First-principles data

CaO₂ (space group C2/c, monoclinic), substitutional F impurity at the O site | r2SCAN with HSE06 band edges | zero-phonon line (ZPL) for electron capture at q = 0 3.46 eV | lattice relaxation energy for electron capture by the 0 charge state 1.35 eV | mean phonon energy ħω for electron capture at q = 0 49 meV | S (Huang–Rhys, lower bound) for e⁻ capture at q = 0 27.6 | classical barrier height Eb for radiationless electron capture at defect charge 0 0.83 eV | luminescence band maximum for radiative capture of an electron by the defect with charge 0 2.11 eV